DFT results

Ba3S2Se (P-3m1) by DFT (r2SCAN) -> ΔE_f -2.41 eV per atom
Ru2CuNi (Pmm2) by MACE-MPA-0 (machine-learned potential) -> ΔE_f 0.13 eV per atom
LaLu3S4TeSe (P1) by DFT (PBEsol) -> ΔE_f -1.89 eV per atom
AcLu3O4Se2 (Cm) by DFT (r2SCAN) -> ΔE_f -3.29 eV per atom
ZrCo3B (Pm-3m) by GAM -> ΔE_f -0.22 eV per atom
Ta2W4Ti (R-3m) by optB88-vdW (remark: doubtful: it includes the strain energy of another functional's geometry) -> ΔE_f -0.05 eV per atom
Y2NiAuC (P4/mmm) by MACE-MPA-0 (machine-learned potential) -> ΔE_f -0.59 eV per atom
CdPbSSe (P-6m2) by r2SCAN+rVV10 -> ΔE_f -0.66 eV per atom
InGa4AsP4 (R3m) by OFR2 (remark: doubtful: it includes the strain energy of another functional's geometry) -> ΔE_f -0.40 eV per atom
SnPb2SSe2 (P-3m1) by hybrid DFT (HSE06) (remark: doubtful: it includes the strain energy of another functional's geometry) -> ΔE_f -0.51 eV per atom
MgZnY4O8 (F-43m) by optPBE-vdW -> ΔE_f -3.25 eV per atom
LuTi2Al4 (I4/mmm) by PET-OMAD-S (machine-learned potential) -> ΔE_f -0.39 eV per atom
TaFeIrAl (F-43m) by DFT (r2SCAN) -> ΔE_f -0.59 eV per atom
ZrTiTa4Mo6 (C2/m) by DFT (PBEsol) -> ΔE_f -0.11 eV per atom
Hf2RuPd (Fm-3m) by RPA@r2SCAN -> ΔE_f -0.65 eV per atom
Mg4ZnS2SeTe2 (Cm) by PET-OMat-S (machine-learned potential) -> ΔE_f -1.02 eV per atom
Sc2HfN (Immm) by r2SCAN+SOC -> ΔE_f -1.02 eV per atom
Cu2AlBSe4 (I-4) by DFT (r2SCAN) -> ΔE_f -0.46 eV per atom
TaNbCSe2 (C2/m) by r2SCAN+D3(BJ) -> ΔE_f -0.93 eV per atom
YAgTeSe (Cmm2) by DFT (PBEsol) -> ΔE_f -1.06 eV per atom
B7P2As3Sb2 (R3m) by PET-OMAD-S+D3(BJ) (machine-learned potential) -> ΔE_f 0.04 eV per atom
AlNbO4 (aluminum niobate) (I-4m2), starting from the I-4m2 structure by hybrid DFT (HSE06) (remark: doubtful: it includes the strain energy of another functional's geometry) -> ΔE_f -2.92 eV per atom
YCu5As (P4/mmm) by MACE-MPA-0 (machine-learned potential) -> ΔE_f 0.08 eV per atom
AuAs (I4/mmm) by optB88-vdW -> ΔE_f 0.09 eV per atom
Zr2RhHg (P4/mmm) by PET-OMat-S (machine-learned potential) -> ΔE_f -0.44 eV per atom
ordered Ga0.5Al0.5As (P2/m) by DFT (r2SCAN) -> ΔE_f -0.31 eV per atom
Ge4Sn2SiC (Pm) by DFT (PBEsol) -> ΔE_f 0.39 eV per atom
wurtzite HgS (P63mc) by vdW-DF-C09 -> ΔE_f -0.36 eV per atom [experiment: HgS (cinnabar, P3121): formation enthalpy -13.9 kcal/mol (298 K)]
Ni3Si2 (R-3m) by r2SCAN+rVV10 -> ΔE_f -0.47 eV per atom [experiment: Ni3Si2 (orthorhombic, Cmc21): formation enthalpy -224 kJ/mol (298 K)]
MgZnHg2S4 (Cm) by hybrid DFT (HSE06) -> ΔE_f -0.74 eV per atom
VWRhAg (Pmmm) by hybrid DFT (HSE06) -> ΔE_f 0.24 eV per atom
Hf3ScP4 (P3m1) by hybrid DFT (HSE06) -> ΔE_f -1.50 eV per atom